Computed values

Task: estimate the optB86b-vdW on r²SCAN geometries result for Si in solid solution in Al3 Nb1 [I4/mmm, no. 139] (rich limits set by the pure elements or spontaneous vacancies, ignoring other compounds) (remark: the same calculation in r2SCAN missed its lab check).
Answer: Q (V_Al mechanism, equilibrium, Nb-rich, from the most stable site) 2.35 eV and equilibrium activation energy for diffusion by the Al vacancy mechanism, relative to its most stable site (Al-rich limit) 2.91 eV

Q: What does PBEsol on r²SCAN geometries give for Mo in solid solution in Al1 Os1 [Pm3̄m, no. 221] (rich limits set by the pure elements or spontaneous vacancies, ignoring other compounds) (remark: the same calculation in r2SCAN missed its lab check)?
A: The Q (V_Al mechanism, equilibrium, Os-rich, from the most stable site) is 7.20 eV and the equilibrium activation energy for diffusion by the Al vacancy mechanism, relative to its most stable site (Al-rich limit) is 8.28 eV.

Task: estimate the optB86b-vdW on r²SCAN geometries result for Re in solid solution in Al1 Sc1 [Pm3̄m, no. 221] (rich limits set by the pure elements or spontaneous vacancies, ignoring other compounds) (remark: the same calculation in r2SCAN missed its lab check).
Answer: Q (V_Al mechanism, equilibrium, Sc-rich, from the most stable site) 3.43 eV and equilibrium activation energy for diffusion by the Al vacancy mechanism, relative to its most stable site (Al-rich limit) 4.38 eV

Task: estimate the RPBE on r²SCAN geometries result for Cu in solid solution in Al2 Au1 [Fm3̄m, no. 225] (rich limits set by the pure elements or spontaneous vacancies, ignoring other compounds) (remark: the same calculation in r2SCAN missed its lab check; this route is in doubt).
Answer: Q (V_Al mechanism, equilibrium, Au-rich, from the most stable site) 1.69 eV and equilibrium activation energy for diffusion by the Al vacancy mechanism, relative to its most stable site (Al-rich limit) 3.53 eV